Calculated properties

| formula | system | method | remark | result |
|---|---|---|---|---|
| the reaction Mo(NH2)Br4* → MoBr4* + NH2* on Mo/N-terminated β-Mo2N(001) | - | harmonic transition-state theory on RPBE//rev-vdW-DF2 | - | log10 of the forward rate constant in s⁻¹ (200 °C) 3.2; log10 of the forward rate constant in s⁻¹ (300 °C) 4.9; log10 of the forward rate constant in s⁻¹ (400 °C) 6.1; log10 of the backward rate constant in s⁻¹ (300 °C, per site at unit coverages) 2.5 |
| Si(100)-(2×1), with one H on each dimer atom | etch step (*Si)2(*SiH)SiH + HF(g) + NH3(g) → (*Si)2(*SiH)SiF + H2(g) + NH3(g) (HF replacing H, with NH3 as the proton's relay), 1.18 nm² cell | r2SCAN+rVV10 | - | zero-point correction to the co-adsorption energy of both molecules before reaction 0.16 eV; zero-point correction to the reaction energy (from the separated reactants to the separated products) -0.12 eV |
| O in place of one Si atom in the top plane of the Si-terminated CoSi2(111) surface | O relaxes off the site | r2SCAN+rVV10 on rescaled rev-vdW-DF2 geometries | the same calculation in rev-vdW-DF2 missed its lab check on pure metals; the thin clean slab is slightly more stable with its upper planes slid | substitution energy (O taken from gaseous H2O minus H2, Si returned to solid Si) 1.51 eV |
| amorphous 4:2:3 indium-gallium-zinc oxide | O atom (bonded to 2 In and 1 Zn; 3.92 Å from the defect) at an O vacancy holding two H (charge +2; as one H on metal and a hydroxyl; the missing O was bonded to 1 In, 1 Ga and 2 Zn; nearest metals Ga at 1.8 Å, Zn at 2.1 Å, In at 2.5 Å, Zn at 2.9 Å and Zn at 3.5 Å) | r²SCAN | such values missed their lab check; a learned potential made the glass | quadrupole coupling C_Q of ¹⁷O 5.42 MHz; field-gradient asymmetry η 0.38 |
| gaseous GeCl3(acac) | name: (acetylacetonato)trichlorogermane | ωB97M-V without VV10//ωB97X-D3(BJ) | - | dipole moment 7.21 D |
| bare NiAl(110) | N atom (bonded to 2 C and Si, and to Al of the surface) of intact adsorbed SiH3(NMe2), coverage 1.08 per nm² | r2SCAN ΔSCF on r2SCAN+rVV10 geometries | not checked against measurements | core-level N 1s binding-energy shift (relative to N bonded to 2 C and Si in gaseous SiH3(NMe2), after adding the adsorbate-free surface's work function) -0.25 eV; initial-state part of the N 1s shift (relative to N bonded to 2 C and Si in gaseous SiH3(NMe2), after adding the adsorbate-free surface's work function) 2.39 eV; final-state (screening) part of the N 1s shift (relative to N bonded to 2 C and Si in gaseous SiH3(NMe2), after adding the adsorbate-free surface's work function) -2.64 eV |
| gaseous 1,3-C4F6 | name: hexafluoro-1,3-butadiene | ωB97M-V//ωB97X-D3(BJ) | - | adiabatic ionization energy 8.95 eV; adiabatic electron affinity 0.27 eV |
| electron-impact cracking of LaI3 gas to LaI2⁺ + I + 2e⁻ | - | ωB97M-V//ωB97X-D3(BJ) | not checked against measurements; includes a large, rough spin-orbit shift | thermochemical threshold energy at 0 K 9.79 eV |
| the gas-phase dissociation RuF2Cl → RuFCl + F | - | CCSD(T)//ωB97X-D3(BJ) | not checked against measurements | bond dissociation energy at 0 K 3.32 eV |
| gas-phase dissociative electron attachment e⁻ + TaF5(py) → TaF4(py)⁻ + F | py: pyridine | PBE0-D3(BJ)//ωB97X-D3(BJ) | not checked against measurements; a ground state's spin is unsure | thermochemical threshold energy at 0 K 4.98 eV |
| a-InGaZnO4 (cooling rate 3 K/ps) | In atom (neighbours O at 2.07, 2.07, 2.11, 2.22 and 2.27 Å; nearest metal Zn at 3.18 Å; 3.2 Å from the defect) at interstitial H (charge 0; as H on metal; nearest metals Zn at 1.7 Å, Zn at 1.7 Å, Ga at 2.8 Å, In at 3.1 Å and In at 3.2 Å) | HSE06 on r2SCAN geometries | a learned potential made the glass; the structure isn't a minimum in HSE06; this method's Ga and In couplings were 30 to 70% too small in two measured radicals; the isotropic part lacks core polarization; this form is never the stable one in HSE06 | isotropic ¹¹⁵In hyperfine coupling -50.3 MHz; principal ¹¹⁵In hyperfine value (smallest in size) -48.5 MHz; principal ¹¹⁵In hyperfine value (middle in size) -50.5 MHz; principal ¹¹⁵In hyperfine value (largest in size) -52.0 MHz |
| clean (110) surface of molybdenum | MoO2Cl2 adsorbed on a full inhibitor layer of pivalic acid (bound by tBuCOOH → C5H9O* + O* + ½ H2; 2.6 per nm²), lateral cell area 1.54 nm², under 10 Pa of gas | transition-state theory on rev-vdW-DF2//r2SCAN+rVV10 | not checked against measurements; it binds more strongly between the inhibitors; with estimated vibrations | log10 of the equilibrium fractional coverage by the intact molecule, ignoring reactions (400 °C) -10.7 |
| non-crystalline In-Zn oxide of metal composition In:Zn = 1:3 | O atom (bonded to 4 Zn; 2.96 Å from the defect) at interstitial H (charge -1; as H on metal; nearest metals Zn at 1.7 Å, Zn at 1.8 Å, Zn at 2.5 Å, Zn at 2.6 Å and Zn at 3.0 Å) | LAK on r2SCAN geometries | such values missed their lab check; a learned potential made the glass; usually not the lowest form at this charge; includes a lasting rearrangement of the glass | quadrupole coupling C_Q of ¹⁷O -3.58 MHz |
| bare Al0.25Ga0.75N(10-10) surface | reaction Ga(CH3)3(g) → Ga(CH3)2* + CH3* (dissociative adsorption; Ga(CH3)2 goes to the N atom and CH3 to the Ga atom) at two bonded surface atoms (bare Ga and bare N), slab model with a 1.29 nm² lateral cell | r2SCAN+rVV10 | not checked against measurements; one random arrangement of the alloy | adsorption energy before reaction (negative if bound) -1.78 eV; reaction energy (from the separated reactants to the product) -2.61 eV |
| isolated neutral F–Sr diatomic system | unrestricted formalism, lowest electronic state obtained | scalar-relativistic r2SCAN | - | net number of unpaired spins (1 Å apart) 1; net number of unpaired spins (1.1 Å apart) 1; net number of unpaired spins (1.2 Å apart) 1; net number of unpaired spins (1.3 Å apart) 1; net number of unpaired spins (1.4 Å apart) 1; net number of unpaired spins (1.5 Å apart) 1 |
| amorphous 5:1:6 indium-gallium-zinc oxide | In atom (bonded to 6 O; 3.47 Å from the defect) at an O vacancy (charge +2; the missing O was bonded to 2 In and 1 Zn; nearest metals Zn at 2.1 Å, In at 2.4 Å, In at 2.4 Å, Zn at 3.0 Å and In at 3.3 Å) | LAK on r2SCAN geometries | such values missed their lab check, which had only other elements; a learned potential made the glass; includes a lasting rearrangement of the glass | quadrupole coupling C_Q of ¹¹⁵In -298 MHz |